Simulation summary

zincblende boron phosphide, (110)-oriented surface, film 14.4 angstroms in thickness / r2SCAN+rVV10 / electron affinity (EA): 5.12 eV